Computed values

Task: estimate the r²SCAN with semicore states result for an O atom (bonded to 3 Ga at 1.89 to 1.92 Å) in a-InGaZnO4 cooled at a rate of 3 × 10¹² K/s (melt-quench model no. 1, without defects) (remark: such values missed their lab check; a learned potential made the glass).
Answer: electric quadrupole coupling constant C_Q of the O-17 nucleus 5.36 MHz